DFT results

rhombohedral Be$_{2}$Pb$_{2}$AsP$_{3}$ [R3m] by r2SCAN (remark: doubtful: the cell and its end members may not have kept one structure) → energy of mixing from BePbAs2 and BePbP2 in the R3m structure 12.93 meV/atom